crystal, space group, case, functional, remark, ¹H principal hyperfine coupling constant (smallest in magnitude) [MHz], intermediate-magnitude principal value of the ¹H hyperfine tensor [MHz], strongest principal component of the ¹H hyperfine interaction [MHz]
θ-Al2O3, No. 12, "H_i–H_i pair, charge +1, spin 1/2, about C1 symmetry, nucleus: H with 1 O at 1.55 Å, part of the defect and with the most spin", hybrid DFT (HSE06), this charge is never the stable one, 973, 987, 1003
Si, -, "H_i–Se_Si pair, charge 0, spin 1/2, about C3v symmetry, nucleus: H with 1 Si at 1.53 Å, part of the defect, 5.96 Å from the atom with the most spin", hybrid DFT (HSE06), the cell is far too small for this state, 8.87, 8.87, 9.12